Relaxed structures from a DFT study of these cases:
- Mo(C6H6)2 adsorbed on a full inhibitor layer of butanethiol (bound by BuSH → C4H9S* + ½ H2; 6.1 per nm²) on bare W(110)
- the reaction Mo(C6H6)2 → C12H11Mo* + H* (by C-H scission) at a full inhibitor layer of butanethiol (bound by BuSH → C4H9S* + ½ H2; 6.1 per nm²) on bare W(110)
- the reaction Mo(C6H6)2 → Mo(C6H6)* + C6H6* at a full inhibitor layer of butanethiol (bound by BuSH → C4H9S* + ½ H2; 6.1 per nm²) on bare W(110)
- the reaction [C4H9S]* + Mo(C6H6)2 → [C4H9S]Mo(C6H6)* + C6H6 at a full inhibitor layer of butanethiol (bound by BuSH → C4H9S* + ½ H2; 6.1 per nm²) on bare W(110)
- Mo(C6H6)2 adsorbed on a full inhibitor layer of butanethiol (bound by BuSH → C4H9S* + ½ H2; 6.1 per nm²), less one molecule per cell, on bare W(110)
- the reaction Mo(C6H6)2 → C12H11Mo* + H* (by C-H scission) at a full inhibitor layer of butanethiol (bound by BuSH → C4H9S* + ½ H2; 6.1 per nm²), less one molecule per cell, on bare W(110)
- the reaction [C4H9S]* + Mo(C6H6)2 → [C4H9S]Mo(C6H6)* + C6H6 at a full inhibitor layer of butanethiol (bound by BuSH → C4H9S* + ½ H2; 6.1 per nm²), less one molecule per cell, on bare W(110)
- the reaction Mo(C6H6)2 → Mo(C6H6)* + C6H6* at a full inhibitor layer of butanethiol (bound by BuSH → C4H9S* + ½ H2; 6.1 per nm²), less one molecule per cell, on bare W(110)

They can include metastable forms and reference structures, such as a clean host or a free molecule. Learned potentials proposed many of the starting structures, and made any amorphous part.

A slab (C48H93MoS9W84), relaxed in r2SCAN+rVV10 with the first 42 atoms held:
235
Lattice="12.9382 0 0 -5.9863 11.47 0 0 0 32.5" pbc="T T F"
W 3.862 0.273 6
W 11.586 0.819 6
W 6.373 1.365 6
W 1.159 1.912 6
W 8.883 2.458 6
W 3.669 3.004 6
W -1.545 3.55 6
W 6.179 4.096 6
W 0.965 4.643 6
W 8.69 5.189 6
W 3.476 5.735 6
W -1.738 6.281 6
W 5.986 6.827 6
W 0.772 7.374 6
W 8.497 7.92 6
W 3.283 8.466 6
W -1.931 9.012 6
W 5.793 9.558 6
W 0.579 10.104 6
W -4.635 10.651 6
W 3.09 11.197 6
W 0 0 8.235
W 7.724 0.546 8.235
W 2.51 1.092 8.235
W 10.235 1.639 8.235
W 5.021 2.185 8.235
W -0.193 2.731 8.235
W 7.531 3.277 8.235
W 2.317 3.823 8.235
W 10.042 4.37 8.235
W 4.828 4.916 8.235
W -0.386 5.462 8.235
W 7.338 6.008 8.235
W 2.124 6.554 8.235
W -3.09 7.101 8.235
W 4.635 7.647 8.235
W -0.579 8.193 8.235
W 7.145 8.739 8.235
W 1.931 9.285 8.235
W -3.283 9.832 8.235
W 4.441 10.378 8.235
W -0.772 10.924 8.235
W 3.857 0.275 10.449
W 8.878 2.466 10.449
W 3.684 2.997 10.444
W -4.625 10.651 10.446
W 11.589 0.819 10.485
W 6.382 1.353 10.452
W 1.164 1.912 10.495
W -1.545 3.557 10.499
W 6.17 4.102 10.458
W 0.972 4.639 10.493
W 8.692 5.186 10.458
W 3.472 5.739 10.505
W -1.75 6.287 10.453
W 5.988 6.83 10.477
W 0.752 7.361 10.484
W 8.489 7.92 10.455
W 3.277 8.449 10.473
W -1.926 9.01 10.452
W 5.793 9.562 10.496
W 0.577 10.097 10.464
W 3.103 11.205 10.49
W 7.713 0.55 12.616
W 2.517 1.099 12.622
W 5.019 2.167 12.639
W -0.204 2.71 12.612
W 7.523 3.266 12.628
W 10.038 4.368 12.627
W 4.851 4.898 12.625
W -3.099 7.097 12.625
W -0.594 8.202 12.636
W 7.158 8.744 12.614
W -3.279 9.822 12.632
W 4.391 10.291 12.63
W -0.791 10.925 12.639
W 2.349 3.783 12.741
W 7.339 5.995 12.659
W 2.118 6.604 12.678
W 1.887 9.288 12.662
W 10.198 1.636 12.77
W -0.428 5.479 12.78
W 4.637 7.612 12.8
W -5.963 11.434 12.76
S 11.25 0.238 14.439
S 9.056 3.063 14.519
S 0.671 4.109 14.456
S -1.57 6.875 14.523
S 6.583 7.36 14.54
S 0.79 10.621 14.472
S -4.139 11.102 14.521
S 4.245 3.434 14.557
S 3.334 6.809 14.758
H 3.705 0.582 15.729
H 6.911 1.23 15.701
H 2.487 8.909 15.694
H 6.249 4.016 15.756
H 9.092 5.103 15.807
H 8.475 8.16 15.808
H -1.418 8.915 15.805
C 7.276 0.223 15.926
H 8.369 0.235 15.927
C 2.64 0.519 15.973
H 2.231 1.534 15.977
C 5.192 4.147 16.007
C 9.542 4.122 15.993
H 10.63 4.229 15.953
H 4.958 5.214 16.02
C -1.029 7.909 15.994
H 0.064 7.948 15.957
C 3.22 8.167 16.018
C 7.399 8.174 16.008
H 4.205 8.644 16.008
H 7.063 9.215 16.001
C 11.674 0.86 16.143
H -0.177 0.956 16.124
H 11.238 1.86 16.174
C 1.064 4.699 16.182
H 2.152 4.78 16.19
H 0.646 5.706 16.215
H 0.951 2.822 17.233
H 7.966 3.384 17.246
H -2.652 7.273 17.246
H -3.168 10.24 17.205
H 5.646 10.463 17.213
H -0.382 11.145 17.154
C 0.714 11.128 17.207
H 4.126 11.335 17.24
H 5.143 2.424 17.295
H 3.688 3.394 17.343
C 4.782 3.459 17.295
C 9.058 3.482 17.28
H -0.54 3.747 17.267
C 0.551 3.839 17.315
H 7.392 6.422 17.25
C -1.556 7.31 17.283
H 5.92 7.365 17.336
C 7.013 7.451 17.284
H 0.992 10.072 17.298
C -3.621 11.239 17.262
C 5.212 11.467 17.29
H 9.442 2.457 17.352
H -1.226 6.267 17.37
H 1.844 7.317 17.446
C 2.907 7.577 17.385
H -4.699 11.07 17.368
H 3.45 6.629 17.503
C 7.175 0.415 18.442
H 8.271 0.444 18.443
H 3.965 0.655 18.401
H 6.858 1.462 18.373
H -1.448 9.127 18.434
H 2.782 9.467 18.419
C 2.884 0.507 18.493
H 2.451 1.514 18.515
C 5.286 4.196 18.533
H 6.374 4.315 18.473
C 9.469 4.266 18.523
H 10.558 4.391 18.525
H 4.88 5.215 18.527
H 9.058 5.28 18.465
C -1.104 8.09 18.515
H -0.009 8.144 18.523
C 7.523 8.156 18.537
H 8.614 8.246 18.488
C 3.279 8.499 18.54
H 4.354 8.709 18.489
H 7.145 9.185 18.547
C 11.589 0.64 18.621
H 11.191 1.66 18.649
H -0.259 0.75 18.654
C 0.962 4.449 18.656
H 2.054 4.545 18.684
H 0.576 5.474 18.714
C 0.694 11.275 19.744
C 4.911 3.499 19.834
C 9.027 3.595 19.818
H 7.498 6.424 19.848
C 7.113 7.447 19.821
C -1.595 7.477 19.82
H 1.035 10.24 19.848
H -2.977 10.253 19.81
C -3.415 11.254 19.797
H -0.399 11.264 19.791
C 5.127 11.342 19.847
H 5.357 2.503 19.898
H 0.885 2.636 19.852
H 9.458 2.594 19.912
H 3.826 3.378 19.916
H 7.941 3.48 19.858
H -0.609 3.572 19.875
C 0.482 3.653 19.862
H -1.226 6.454 19.938
H -2.687 7.434 19.852
H 6.024 7.388 19.902
C 2.934 7.904 19.899
H 5.544 10.332 19.872
H -4.494 11.139 19.936
H 4.037 11.248 19.86
H 3.436 6.943 20.043
H 1.858 7.726 19.989
H 7.043 0.363 20.606
H 2.965 0.33 20.659
H 5.249 4.068 20.704
H 9.334 4.174 20.693
H 7.487 7.969 20.705
H -1.258 8.057 20.683
H 3.23 8.566 20.716
H 11.414 0.38 20.767
H 0.792 4.126 20.796
H 7.083 3.317 22.492
H 9.249 2.091 22.72
C 7.084 2.255 22.71
C 8.312 1.56 22.84
H 4.918 2.1 22.783
C 5.856 1.565 22.877
C 8.313 0.176 23.142
C 5.858 0.18 23.174
C 1.099 10.956 23.31
H -1.066 11.124 23.306
H 3.266 11.117 23.253
H 1.101 9.899 23.548
Mo 7.106 1.248 24.752
H 5.793 3.702 26.044
H 8.29 3.783 25.999
C 6.367 2.806 26.244
C 7.783 2.852 26.222
H 9.617 1.71 26.444
H 4.62 1.544 26.509
C 5.703 1.584 26.512
C 8.534 1.678 26.475
C 6.454 0.409 26.766
C 7.87 0.457 26.751
H 2.457 11.028 26.939
H -0.041 10.943 26.959

A slab (C48H93MoS9W84), relaxed in r2SCAN+rVV10 with the first 42 atoms held:
235
Lattice="12.9382 0 0 -5.9863 11.47 0 0 0 32.5" pbc="T T F"
W 3.862 0.273 6
W 11.586 0.819 6
W 6.373 1.365 6
W 1.159 1.912 6
W 8.883 2.458 6
W 3.669 3.004 6
W -1.545 3.55 6
W 6.179 4.096 6
W 0.965 4.643 6
W 8.69 5.189 6
W 3.476 5.735 6
W -1.738 6.281 6
W 5.986 6.827 6
W 0.772 7.374 6
W 8.497 7.92 6
W 3.283 8.466 6
W -1.931 9.012 6
W 5.793 9.558 6
W 0.579 10.104 6
W -4.635 10.651 6
W 3.09 11.197 6
W 0 0 8.235
W 7.724 0.546 8.235
W 2.51 1.092 8.235
W 10.235 1.639 8.235
W 5.021 2.185 8.235
W -0.193 2.731 8.235
W 7.531 3.277 8.235
W 2.317 3.823 8.235
W 10.042 4.37 8.235
W 4.828 4.916 8.235
W -0.386 5.462 8.235
W 7.338 6.008 8.235
W 2.124 6.554 8.235
W -3.09 7.101 8.235
W 4.635 7.647 8.235
W -0.579 8.193 8.235
W 7.145 8.739 8.235
W 1.931 9.285 8.235
W -3.283 9.832 8.235
W 4.441 10.378 8.235
W -0.772 10.924 8.235
W 3.85 0.273 10.447
W 3.685 2.999 10.439
W -1.748 6.29 10.449
W -1.931 9.01 10.449
W 11.582 0.808 10.48
W 6.384 1.353 10.455
W 1.158 1.925 10.479
W 8.89 2.461 10.481
W -1.541 3.552 10.494
W 6.173 4.097 10.463
W 0.974 4.643 10.488
W 8.687 5.184 10.459
W 3.474 5.747 10.499
W 5.986 6.826 10.483
W 0.751 7.366 10.478
W 8.491 7.919 10.453
W 3.271 8.456 10.482
W 5.79 9.539 10.474
W 0.578 10.099 10.463
W -4.642 10.652 10.464
W 3.11 11.201 10.488
W 7.695 0.555 12.618
W 2.521 1.098 12.615
W 5.006 2.172 12.64
W -0.246 2.662 12.64
W 10.038 4.378 12.62
W 4.839 4.887 12.639
W -3.099 7.103 12.627
W -0.583 8.206 12.637
W 7.158 8.752 12.614
W 1.895 9.287 12.643
W -3.279 9.824 12.645
W -0.786 10.915 12.641
W 7.528 3.26 12.659
W 2.334 3.789 12.687
W 7.332 6 12.652
W 2.121 6.6 12.683
W 4.455 10.346 12.664
W -5.962 11.447 12.664
W 10.218 1.618 12.809
W -0.433 5.487 12.75
W 4.629 7.622 12.805
S 0.654 4.082 14.379
S 9.089 3.214 14.54
S -1.563 6.886 14.521
S 6.534 7.377 14.519
S 0.738 10.735 14.517
S -4.182 11.123 14.498
S 4.294 3.436 14.595
S 10.038 0.036 14.736
S 3.324 6.727 14.765
H 12.283 0.127 15.716
H 3.76 0.317 15.718
H 2.42 8.794 15.717
H 6.091 1.194 15.794
H 8.336 8.289 15.832
H -1.459 8.952 15.756
H 7.844 0.887 15.933
H 6.346 3.645 15.857
H 5.408 5.16 15.893
H 8.77 5.175 15.89
C 2.698 0.408 15.968
C 6.853 0.432 15.984
C 11.29 0.453 16.036
H 2.441 1.47 15.992
C 5.353 4.075 16.009
C 9.414 4.299 16.025
H 10.456 4.625 15.958
C -1.056 7.959 15.978
H 0.036 8.014 15.956
C 3.146 8.048 16.049
C 7.255 8.252 16.002
H 6.863 9.273 15.968
H 11.294 1.543 16.083
H 4.123 8.538 16.091
C 0.877 4.426 16.182
H 1.957 4.549 16.288
H 0.396 5.39 16.346
H 0.593 2.348 16.616
C 0.33 3.315 17.056
H -0.765 3.358 17.064
H -2.684 7.293 17.213
H -3.381 10.099 17.159
C -3.668 11.154 17.243
H 8.107 3.151 17.287
C 9.131 3.541 17.307
C 4.713 3.68 17.324
H 3.678 4.04 17.331
H 7.275 6.509 17.254
C -1.592 7.385 17.275
H 5.787 7.428 17.331
C 6.878 7.531 17.28
H 5.036 10.224 17.327
H 1.327 10.285 17.307
H -0.362 10.741 17.305
H -4.759 11.159 17.349
C 0.654 11.15 17.279
H 4.652 2.587 17.395
H 9.784 2.661 17.363
H -1.213 6.366 17.415
H 1.715 7.175 17.406
C 2.786 7.416 17.387
C 4.86 11.305 17.353
H 3.311 6.456 17.489
H 3.773 11.423 17.453
H 4.043 0.256 18.395
H 1.961 3.4 18.445
H -1.628 9.241 18.357
C 2.953 0.298 18.488
H 12.601 0.312 18.52
C 6.886 0.551 18.51
H 7.917 0.922 18.482
H 2.7 1.362 18.53
H 6.248 1.44 18.458
C 0.867 3.39 18.484
H 6.477 3.922 18.539
C 5.432 4.247 18.544
C 9.334 4.408 18.546
H 10.329 4.861 18.505
H 8.628 5.245 18.517
H 5.454 5.339 18.469
C -1.213 8.237 18.485
C 7.384 8.256 18.523
H 8.475 8.341 18.468
H -0.124 8.367 18.508
H 2.697 9.284 18.469
H 7.008 9.285 18.515
C 11.515 0.431 18.588
H 11.334 1.512 18.605
C 3.144 8.292 18.583
H 4.226 8.458 18.581
H 0.644 5.533 18.778
H 0.589 2.471 19.008
C 0.373 4.595 19.27
H -0.715 4.566 19.365
C 9.173 3.637 19.85
H -2.774 7.505 19.81
C -1.689 7.648 19.806
C 6.985 7.574 19.826
H -3.246 10.018 19.761
C -3.472 11.087 19.779
C 0.651 11.285 19.822
H 9.899 2.821 19.915
H 8.177 3.192 19.928
C 4.769 3.838 19.854
H 3.742 4.213 19.904
H 7.38 6.556 19.879
H 5.898 7.506 19.919
C 2.721 7.68 19.91
H 5.217 10.196 19.894
H 1.293 10.405 19.908
H -0.384 10.942 19.894
H -4.55 11.191 19.935
C 5.019 11.271 19.879
H 4.727 2.748 19.953
H -1.23 6.674 19.985
H 3.16 6.686 20.037
H 1.634 7.568 19.962
H 3.937 11.405 19.976
H 0.789 4.612 20.28
H -1.435 8.297 20.647
H 3.009 0.05 20.65
H 6.836 0.457 20.683
H 5.306 4.234 20.719
H 9.32 4.284 20.718
H 7.36 8.125 20.692
H 11.482 0.235 20.759
H 2.16 2.735 20.847
H 3.033 8.296 20.757
H -0.299 2.331 21.096
C 1.758 2.395 21.794
C 0.369 2.154 21.932
H 1.628 6.155 21.917
H -0.817 5.68 22.154
H 3.689 2.382 22.785
C 2.628 2.188 22.892
C 1.234 5.794 22.859
C -0.15 5.527 22.995
C -0.152 1.7 23.169
H 11.723 1.522 23.278
Mo 0.988 3.631 23.547
H 3.17 5.766 23.842
C 2.109 5.576 23.952
C 2.107 1.736 24.13
C -0.661 5.045 24.225
C 0.718 1.49 24.268
H -1.718 4.829 24.325
H 2.77 1.585 24.974
H 0.32 1.15 25.216
C 1.599 5.094 25.182
C 0.213 4.83 25.319
H 2.269 4.913 26.014
H -0.175 4.446 26.255

A slab (C36H81S9W84), relaxed in r2SCAN+rVV10 with the first 42 atoms held:
210
Lattice="12.9382 0 0 -5.9863 11.47 0 0 0 27.5" pbc="T T F"
W 3.862 0.273 6
W 11.586 0.819 6
W 6.373 1.365 6
W 1.159 1.912 6
W 8.883 2.458 6
W 3.669 3.004 6
W -1.545 3.55 6
W 6.179 4.096 6
W 0.965 4.643 6
W 8.69 5.189 6
W 3.476 5.735 6
W -1.738 6.281 6
W 5.986 6.827 6
W 0.772 7.374 6
W 8.497 7.92 6
W 3.283 8.466 6
W -1.931 9.012 6
W 5.793 9.558 6
W 0.579 10.104 6
W -4.635 10.651 6
W 3.09 11.197 6
W 0 0 8.235
W 7.724 0.546 8.235
W 2.51 1.092 8.235
W 10.235 1.639 8.235
W 5.021 2.185 8.235
W -0.193 2.731 8.235
W 7.531 3.277 8.235
W 2.317 3.823 8.235
W 10.042 4.37 8.235
W 4.828 4.916 8.235
W -0.386 5.462 8.235
W 7.338 6.008 8.235
W 2.124 6.554 8.235
W -3.09 7.101 8.235
W 4.635 7.647 8.235
W -0.579 8.193 8.235
W 7.145 8.739 8.235
W 1.931 9.285 8.235
W -3.283 9.832 8.235
W 4.441 10.378 8.235
W -0.772 10.924 8.235
W 3.85 0.273 10.446
W 3.684 2.999 10.44
W -1.93 9.01 10.448
W 11.582 0.809 10.479
W 6.384 1.353 10.455
W 1.158 1.925 10.479
W 8.89 2.461 10.481
W -1.54 3.552 10.494
W 6.173 4.098 10.462
W 0.975 4.643 10.49
W 8.687 5.184 10.459
W 3.473 5.747 10.5
W -1.747 6.289 10.45
W 5.986 6.826 10.483
W 0.752 7.365 10.479
W 8.491 7.919 10.453
W 3.271 8.456 10.482
W 5.79 9.538 10.473
W 0.578 10.099 10.463
W -4.642 10.652 10.463
W 3.11 11.2 10.488
W 7.695 0.555 12.617
W 2.521 1.098 12.613
W 5.005 2.173 12.64
W -0.245 2.663 12.642
W 10.039 4.378 12.619
W 4.839 4.889 12.637
W -3.097 7.102 12.628
W -0.582 8.205 12.637
W 7.159 8.752 12.613
W 1.896 9.288 12.643
W -3.277 9.822 12.643
W -0.786 10.915 12.64
W 7.527 3.261 12.658
W 2.33 3.791 12.691
W 7.333 6 12.651
W 2.122 6.601 12.686
W 4.456 10.346 12.663
W -5.961 11.446 12.662
W 10.217 1.618 12.806
W -0.43 5.483 12.757
W 4.63 7.622 12.805
S 0.654 4.077 14.395
S 9.091 3.212 14.537
S -1.558 6.888 14.522
S 6.535 7.378 14.521
S 0.738 10.734 14.516
S -4.182 11.116 14.494
S 4.298 3.443 14.595
S 10.041 0.037 14.735
S 3.325 6.735 14.77
H 12.291 0.129 15.699
H 3.77 0.324 15.692
H 2.424 8.803 15.724
H 6.093 1.192 15.793
H 6.359 3.662 15.841
H 8.338 8.308 15.821
H -1.441 8.951 15.76
C 2.71 0.416 15.948
H 7.847 0.89 15.924
H 5.414 5.173 15.882
H 8.788 5.177 15.884
C 6.857 0.432 15.98
C 11.303 0.465 16.02
H 2.452 1.478 15.964
C 5.364 4.088 15.999
C 9.426 4.298 16.019
H 10.47 4.616 15.951
C -1.048 7.954 15.983
H 0.045 7.999 15.966
C 7.259 8.266 15.995
H 6.861 9.284 15.956
H 11.315 1.557 16.051
C 3.154 8.06 16.052
H 4.13 8.553 16.084
C 0.891 4.43 16.201
H 1.972 4.555 16.294
H 0.412 5.397 16.358
H 0.614 2.358 16.671
C 0.353 3.331 17.097
H -0.743 3.372 17.112
H -2.686 7.296 17.208
H -3.354 10.12 17.163
C -3.647 11.175 17.233
H 8.112 3.154 17.277
C 9.137 3.542 17.301
C 4.735 3.69 17.317
H 3.698 4.043 17.333
H 7.296 6.532 17.259
C -1.594 7.386 17.278
H 5.8 7.438 17.332
C 6.89 7.551 17.279
H 1.342 10.288 17.302
H 5.057 10.259 17.344
H -0.348 10.739 17.306
H -4.737 11.175 17.343
C 0.666 11.151 17.276
C 4.879 11.341 17.35
H 4.682 2.596 17.387
H 9.787 2.66 17.359
H -1.219 6.366 17.424
H 1.737 7.186 17.423
C 2.806 7.433 17.396
H 3.337 6.476 17.5
H 3.793 11.459 17.454
H -1.625 9.249 18.346
H 4.064 0.292 18.379
C 2.974 0.347 18.463
H 12.63 0.384 18.482
C 6.9 0.553 18.505
H 7.931 0.924 18.476
H 2.731 1.414 18.471
H 6.263 1.444 18.451
C 0.899 3.426 18.523
H 1.992 3.432 18.478
H 6.515 3.965 18.5
C 5.46 4.258 18.532
C 9.337 4.408 18.54
H 10.341 4.842 18.515
H 8.648 5.259 18.498
H 5.449 5.352 18.475
C -1.223 8.241 18.487
C 7.392 8.289 18.516
H -0.133 8.36 18.525
H 8.481 8.387 18.457
H 2.708 9.304 18.471
H 7.003 9.314 18.504
C 11.544 0.498 18.562
H 11.359 1.579 18.554
C 3.164 8.316 18.587
H 4.245 8.493 18.579
H 0.673 5.575 18.788
H 0.621 2.518 19.068
C 0.415 4.642 19.296
H -0.671 4.612 19.413
C 9.14 3.643 19.842
C 4.839 3.805 19.847
H -2.811 7.534 19.791
C 7.004 7.608 19.822
C -1.726 7.67 19.807
H -3.218 10.119 19.808
C -3.466 11.183 19.772
C 0.665 11.291 19.818
H 4.851 2.714 19.934
H 9.855 2.819 19.925
H 8.138 3.21 19.901
H 3.796 4.127 19.918
H 7.407 6.593 19.876
H 5.917 7.532 19.92
C 2.755 7.708 19.92
H 5.293 10.307 19.936
H 1.31 10.412 19.907
H -0.369 10.944 19.888
H -4.549 11.268 19.895
C 5.07 11.375 19.877
H 9.972 0.018 19.977
H -1.278 6.697 20.013
H 1.671 7.583 19.984
H 3.206 6.719 20.052
H 0.855 4.683 20.295
H 2.993 0.194 20.631
H -1.485 8.331 20.642
H 11.523 0.391 20.737
H 6.846 0.466 20.678
H 5.373 4.216 20.707
H 9.276 4.29 20.712
H 7.379 8.162 20.685
H 3.068 8.333 20.76

A slab (C44H84MoS8W84), relaxed in r2SCAN+rVV10 with the first 42 atoms held:
221
Lattice="12.9382 0 0 -5.9863 11.47 0 0 0 32.5" pbc="T T F"
W 3.862 0.273 6
W 11.586 0.819 6
W 6.373 1.365 6
W 1.159 1.912 6
W 8.883 2.458 6
W 3.669 3.004 6
W -1.545 3.55 6
W 6.179 4.096 6
W 0.965 4.643 6
W 8.69 5.189 6
W 3.476 5.735 6
W -1.738 6.281 6
W 5.986 6.827 6
W 0.772 7.374 6
W 8.497 7.92 6
W 3.283 8.466 6
W -1.931 9.012 6
W 5.793 9.558 6
W 0.579 10.104 6
W -4.635 10.651 6
W 3.09 11.197 6
W 0 0 8.235
W 7.724 0.546 8.235
W 2.51 1.092 8.235
W 10.235 1.639 8.235
W 5.021 2.185 8.235
W -0.193 2.731 8.235
W 7.531 3.277 8.235
W 2.317 3.823 8.235
W 10.042 4.37 8.235
W 4.828 4.916 8.235
W -0.386 5.462 8.235
W 7.338 6.008 8.235
W 2.124 6.554 8.235
W -3.09 7.101 8.235
W 4.635 7.647 8.235
W -0.579 8.193 8.235
W 7.145 8.739 8.235
W 1.931 9.285 8.235
W -3.283 9.832 8.235
W 4.441 10.378 8.235
W -0.772 10.924 8.235
W 3.858 0.275 10.455
W 11.584 0.816 10.484
W 6.376 1.356 10.459
W 1.168 1.913 10.489
W 8.882 2.465 10.463
W 3.682 3.003 10.459
W -1.548 3.559 10.489
W 6.171 4.101 10.46
W 0.957 4.629 10.483
W 8.694 5.186 10.454
W 3.466 5.727 10.496
W -1.744 6.293 10.459
W 5.982 6.825 10.465
W 0.771 7.361 10.496
W 8.487 7.919 10.459
W 3.279 8.458 10.451
W -1.923 9.007 10.461
W 5.8 9.567 10.485
W 0.579 10.1 10.465
W -4.627 10.653 10.463
W 3.093 11.206 10.485
W 7.71 0.553 12.616
W 2.515 1.083 12.622
W 5.017 2.172 12.647
W -0.224 2.68 12.605
W 7.513 3.268 12.642
W 10.032 4.37 12.621
W 4.826 4.93 12.649
W 7.337 5.995 12.647
W 2.163 6.618 12.613
W -3.1 7.091 12.647
W 7.157 8.731 12.616
W -3.283 9.812 12.642
W 4.41 10.328 12.619
W -0.785 10.917 12.647
W 4.632 7.626 12.687
W -0.567 8.197 12.65
W 1.914 9.273 12.688
W 10.208 1.63 12.766
W 2.338 3.803 12.774
W -0.411 5.47 12.775
W 6.956 11.443 12.768
S 0.58 4.001 14.421
S 11.176 0.143 14.487
S 9.055 3.138 14.542
S 4.13 3.47 14.528
S -1.544 6.909 14.528
S 6.375 7.265 14.489
S 0.789 10.635 14.486
S -4.119 11.117 14.545
H 6.632 1.217 15.727
H 8.282 8.1 15.693
H 3.8 0.374 15.788
H 5.884 4.548 15.791
H 8.843 5.209 15.761
H -1.493 8.951 15.805
H 4.623 8.992 15.821
C 7.193 0.299 15.925
H 8.259 0.528 15.858
H 2.484 1.554 15.938
C 7.213 8.138 15.928
H 6.895 9.183 15.903
H 3.14 9.877 15.876
C 2.729 0.49 15.986
C 9.393 4.289 15.985
C 4.825 4.386 16.016
H 10.461 4.518 15.973
H 4.317 5.354 16.04
C -1.099 7.953 16.025
H -0.007 8.003 16.057
C 0.618 4.017 16.275
C 4.881 11.077 16.25
C 4.109 9.784 16.374
H 0.278 1.907 16.468
H -1.176 2.87 16.536
H 1.679 4.012 16.54
H 0.184 4.978 16.565
H 10.349 0.452 16.713
H 5.879 11.007 16.693
C -0.132 2.841 16.867
H 5.075 2.582 17.146
H -2.779 7.192 17.117
H 7.871 3.438 17.231
H 7.253 6.431 17.224
C 6.863 7.456 17.233
H -3.508 10.239 17.238
C 0.835 11.113 17.238
H 9.417 2.631 17.346
C 4.616 3.571 17.275
C 8.952 3.622 17.273
H 3.635 7.268 17.347
C -1.705 7.351 17.277
H 5.776 7.361 17.32
H 1.289 10.119 17.296
H -0.25 10.95 17.27
C -3.699 11.318 17.285
H 3.544 3.385 17.422
H -4.786 11.422 17.392
H -1.28 6.355 17.454
H 2.137 8.148 17.589
C 3.923 9.364 17.827
C 3.165 8.05 17.95
H -1.96 9.196 18.347
H 4.902 9.27 18.308
H 4.058 0.305 18.42
C 7.259 0.469 18.442
H 8.342 0.635 18.389
H 6.808 1.464 18.378
C -0.066 2.841 18.394
H 6.241 4.47 18.36
H 8.855 5.436 18.423
C 7.404 8.204 18.447
H 8.494 8.266 18.375
H 7.051 9.241 18.419
H 3.396 10.149 18.381
C 2.975 0.448 18.507
H 2.822 1.532 18.507
C 5.183 4.239 18.525
C 9.296 4.438 18.514
H 10.38 4.598 18.548
C -1.5 8.217 18.516
H 12.384 0.745 18.684
H 10.989 1.816 18.708
H 0.978 2.743 18.716
H 4.689 5.204 18.684
H -0.429 8.414 18.65
H -0.403 3.813 18.775
C 12.035 1.727 19.01
H 3.126 7.707 18.984
H 0.607 6.307 19.271
H 5.502 2.39 19.622
H -3.133 7.328 19.639
H 2.425 4.66 19.697
C 5.034 3.366 19.765
H 7.753 3.612 19.797
C 8.83 3.785 19.809
H 7.339 6.52 19.819
C -2.079 7.577 19.774
C 6.993 7.556 19.763
H -0.158 11.109 19.849
C -3.513 11.333 19.821
C 0.92 11.276 19.767
H 5.904 7.54 19.865
H -3.375 10.249 19.85
H 1.41 10.302 19.855
H 1.407 0.06 19.955
H 9.313 2.815 19.961
H 3.983 3.183 20.003
H -1.554 6.653 20.029
H -0.871 1.746 20.101
C 1.227 6.407 20.155
C 2.269 5.478 20.391
H 7.217 0.416 20.619
H 5.499 3.83 20.638
H 7.403 8.093 20.622
H -2.007 8.242 20.637
H 3.003 0.291 20.676
H 9.058 4.409 20.677
H 0.225 8.191 20.884
H -1.453 3.973 21.052
C 1.02 7.479 21.059
C 3.093 5.616 21.536
H 0.49 2.534 21.712
H 3.877 4.896 21.729
C -0.907 4.183 21.964
Mo 0.926 5.517 22.22
C 1.839 7.613 22.205
C 0.191 3.368 22.338
C 2.876 6.679 22.446
H -2.105 5.92 22.477
C -1.276 5.288 22.772
H 1.666 8.425 22.901
H 3.499 6.775 23.327
C 0.915 3.654 23.522
H 1.76 3.036 23.802
C -0.55 5.575 23.955
C 0.542 4.756 24.331
H -0.825 6.427 24.566
H 1.105 4.983 25.229
